Calculated properties

At the LAK level, In2TeN (space group #166) shows a calculated band gap of 0.0 eV.
According to MEAM (force field), NiPt (space group Pm-3m) has a V/N of 13 Å^3/atom.
According to PET-OMAD-S (machine-learned potential), Sr2InVO6 (space group #225) has a V/N of 13 Å^3/atom.
According to SevenNet-0+D3(BJ) (machine-learned potential), SrCaZr2O6 (space group #65) (remark: without LO-TO splitting) has a highest-frequency Γ mode without LO–TO splitting of 762 cm^-1.
According to SCAN, Ba2TiPbO6 (space group #123) has a V/N of 14 Å^3/atom.
At the PET-OMat-S (machine-learned potential) level, TaWN2 (space group Pmm2) shows a V/N of 11 Å^3/atom.
According to r2SCAN, an atomically thin sheet of TaWSe4 (+0.75% equibiaxial in-plane strain) has a work function φ of 5.5 eV.
At the PBE level, BaAlSiH (space group #156) (ε_biax = +0.5% in the (0001) plane) shows a lowest Γ-point phonon frequency excluding acoustic modes (imaginary reported as negative) of 136.3 cm^-1.
According to r2SCAN, BaSrZr2O6 (space group #123) (ε_biax = +2% in the (001) plane) has a calculated min. direct gap of 3.919 eV.
According to PBE, yavapaiite-type BaMoP2O8 (ε_biax = -0.8% in the (001) plane) has a magnetization M of 0.2 μB per atom.
At the PBE+D4 level, Cd2SSe (space group #156) (ε_biax = -0.5% in the (0001) plane) shows a reciprocal of the direction-averaged inverse hole effective mass of 0.253 m₀, an E_strain of 0.339 meV per atom and a mean in-plane normal stress in the tension-positive convention of -0.438 GPa.
According to HSE06, Rb4HCl3 (space group #139) (remark: doubtful: it includes the strain energy of another functional's geometry) has a ΔE relative to the P4/mmm configuration of 0.113 meV per atom.
At the PBE level, MgZnGe4O10 (space group #38) shows a unit-cell parameter a of 9.908 angstrom, a unit-cell parameter b of 3.644 angstrom, a cell parameter along the c axis of 9.842 angstrom, a ρ of 5.048 g/cm³ and an average nearest-neighbor distance ⟨dNN⟩ of 1.886 angstrom.
At the WC level, Ru3Si (space group #225) shows a magnetization M of 0.4 μB per atom.
At the PET-OMAD-S (machine-learned potential) level, an atomically thin sheet of TaWMoS6 (+1.2% equibiaxial in-plane strain) (remark: without LO-TO splitting) shows a highest-frequency Γ mode without LO–TO splitting of 428 cm^-1.
At the rev-vdW-DF2 level, TiPtSe4 (space group #164) (ε_biax = -1% in the (0001) plane) shows a density of electronic states g(E) within roughly 0.2 eV on either side of the Fermi level of 0.288 states/eV per atom, an E_strain of 1.972 meV per atom and a mean in-plane normal stress in the tension-positive convention of -1.399 GPa.